Calculated properties

Ga2BP3 (space group Cmc21) / PET-MAD-S 1.6 (machine-learned potential) / bulk modulus: 101 GPa
CdHgZn2Te4 (space group Cm) / PBEsol / bulk modulus: 46 GPa
Ca2Zn2O2SeTe (space group P3m1) / PET-OMat-S (machine-learned potential) / bulk modulus: 54 GPa
CuSn4 (space group Ccce) / MACE-MPA-0 (machine-learned potential) / bulk modulus: 49 GPa
TaTiN2 (space group Pmn21) / PBEsol / bulk modulus: 227 GPa
In3BAsSb3 (space group Pm) / MACE-MPA-0 (machine-learned potential) / bulk modulus: 46 GPa
VW2C2 (space group Immm) / SevenNet-l3i5 (machine-learned potential) / bulk modulus: 267 GPa
ZrNb2Si2 (space group P4/mbm) / PET-OMAD-S (machine-learned potential) / bulk modulus: 157 GPa
Al5P4As (space group I-4m2) / PET-OMat-S (machine-learned potential) / bulk modulus: 79 GPa
LiMgPtBi (space group F-43m) / r2SCAN / bulk modulus: 82 GPa
Cs4AuAgAs2 (space group C2/m) / PET-MAD-S 1.6 (machine-learned potential) / bulk modulus: 18 GPa
ScBiV2O8 (space group I-4m2) / r2SCAN / bulk modulus: 140 GPa
half-Heusler ZrPdSn / PET-OMAD-S (machine-learned potential) / bulk modulus: 123 GPa
Sc2SSe2 (space group Immm) / PBEsol / bulk modulus: 55 GPa
Ta2WMoC4 (space group Amm2) / PBEsol / bulk modulus: 344 GPa
Sr2Pb (space group Fm-3m) / WC / bulk modulus: 25 GPa